We ran r2SCAN meta-GGA on BiAuO2 (P4mm) (remark: doubtful: the average over energy may be far from the value at the Fermi level itself, and can even change the other way) and found that its average DOS within approximately ±0.2 eV of the Fermi level is 0.140 states/eV per atom.